First-principles data

Crystal	Symmetry	Theory	Wavenumber of the lowest-lying optical phonon at the Brillouin zone centre (negative if imaginary) [1/cm]
ordered MgSe0.8Te0.2	I-4m2	rVV10	43.99